Simulation summary

w-aluminum nitride, defect pair of a nitrogen monovacancy and the hydrogen interstitial, charge +1, spin 1/2, about C1 symmetry, nucleus: Al with 4 N at 1.88 to 1.90 Å, 3.02 Å from the atom with the most spin | DD-PBE0 on HSE06 geometries (remark: this charge is never the stable one) | e²qQ/h of ²⁷Al -1.98 MHz | atomic spin population (Voronoi partitioning) 0.006 electrons
corundum (alumina), defect pair of chlorine replacing oxygen and an aluminum monovacancy, charge +1, spin 1/2, about C1 symmetry, nucleus: Al with 6 O at 1.80 to 1.98 Å, 1.92 Å from the atom with the most spin | PBEsol on HSE06 geometries (remark: the ground state is unsure; the sign means little, as η is near 1) | e²qQ/h of ²⁷Al 5.63 MHz
low quartz (silica), defect pair of aluminum replacing silicon and germanium replacing silicon, charge 0, spin 1/2, about C1 symmetry, nucleus: Al with 4 O at 1.69 to 1.84 Å, part of the defect, 1.84 Å from the atom with the most spin | HSE06 hybrid DFT (remark: HSE06, which gave the structure, may spread the hole too far) | e²qQ/h of ²⁷Al 15.6 MHz | EFG asymmetry (Vxx − Vyy)/Vzz 0.37 | atomic spin population (Voronoi partitioning) -0.013 electrons | s-orbital spin population in the atom's PAW sphere -0.003 electrons | integrated p spin density inside the atomic PAW sphere -0.007 electrons | d-projected spin magnetization within the atom's PAW sphere -0.004 electrons
IGZO [#10], defect pair of aluminum replacing zinc and a zinc monovacancy, Ga and Zn ordered in rows, charge 0, spin 1/2, about C1 symmetry, nucleus: Al with 5 O at 1.81 to 1.98 Å, part of the defect, 4.08 Å from the atom with the most spin | HSE06 hybrid DFT (remark: this charge is never the stable one) | e²qQ/h of ²⁷Al 3.50 MHz | EFG asymmetry (Vxx − Vyy)/Vzz 0.26 | atomic spin population (Voronoi partitioning) 0.000 electrons
wurtzite GaN [P63mc], Al on Ga's site next to interstitial N, charge +1, spin 1, about Cs symmetry, nucleus: Al with 4 N at 1.85 to 1.90 Å, part of the defect, 2.69 Å from the atom with the most spin | HSE06 hybrid DFT | e²qQ/h of ²⁷Al 13.5 MHz | EFG asymmetry (Vxx − Vyy)/Vzz 0.26 | atomic spin population (Voronoi partitioning) 0.037 electrons | s-orbital spin population in the atom's PAW sphere 0.006 electrons | integrated p spin density inside the atomic PAW sphere 0.014 electrons | d-projected spin magnetization within the atom's PAW sphere 0.011 electrons